First-principles data

With DFT (r2SCAN), we obtain for C segregant at the Al-terminated Mo(110)/α-Al$_2$O$_3$(0001) coincidence interface (lowest-energy site, one solute atom per 0.77 nm², 11:4 surface unit cell match, twist angle 7.1°, Al$_2$O$_3$ strain 2.4% and -3.9%) (remark: an idealized interface, with no sites tried inside the Al2O3) a r$_{min}$(C–Al) measured from the solute of 2.03 Å, a r$_{min}$(C–Mo) measured from the solute of 2.13 Å, a r$_{min}$(C–O) measured from the solute of 2.63 Å, a q$_{Bader}$ of the C solute of -1.76 e and a Voronoi volume V$_V$ of solute C of 11.2 Å3.

Calculations on interstitial C at the metastable form of the Σ5 (310)[001] symmetric tilt grain boundary in θ-CuAl2 (most stable site, solute coverage of 1 atom per 0.91 nm²) with DFT (r2SCAN) (remark: a lower structure may exist) yield a r$_{min}$(C–Al) measured from the solute of 2.01 Å and a Voronoi volume V$_V$ of solute C of 11.4 Å3.

Calculations on interstitial C at the coincidence interface of RuAl(110) with Ti(0001) (most stable site, one solute atom per 1.26 nm², matched at 10:18 surface cells, rotated by 5.3°, Ti strained by -2.2% and -4.2%) with DFT (r2SCAN) (remark: an idealized interface, with no sites tried inside the Ti) yield a r$_{min}$(C–Al) measured from the solute of 2.00 Å, a r$_{min}$(C–Ru) measured from the solute of 2.02 Å, a r$_{min}$(C–Ti) measured from the solute of 2.03 Å and a Voronoi volume V$_V$ of solute C of 8.5 Å3.

With DFT (r2SCAN), we obtain for interstitial C at the coincidence interface of Al3Sc(111) with Ti-terminated TiN(111) (most stable site, one solute atom per 0.87 nm², matched at 1:4 surface cells, rotated by 0°, TiN strained by -3.4% and -3.4%) (remark: an idealized interface, with no sites tried inside the TiN) a r$_{min}$(C–Al) measured from the solute of 1.99 Å, a r$_{min}$(C–Ti) measured from the solute of 2.10 Å, a r$_{min}$(C–Sc) measured from the solute of 2.13 Å, a r$_{min}$(C–N) measured from the solute of 2.62 Å and a Voronoi volume V$_V$ of solute C of 8.9 Å3.

Calculations on C (interstitial) at the (111) Al$_3$Sc // (0001) Ti coincidence interface (lowest-energy site, 1 solute atom per 0.87 nm², 1:4 coincidence of surface unit cells, 0° in-plane rotation, Ti strained by -1.6% and -1.6%) with DFT (r2SCAN) (remark: an idealized interface, with no sites tried inside the Ti) yield a r$_{min}$(C–Al) measured from the solute of 2.03 Å, a r$_{min}$(C–Ti) measured from the solute of 2.09 Å, a r$_{min}$(C–Sc) measured from the solute of 2.20 Å and a Voronoi volume V$_V$ of solute C of 9.1 Å3.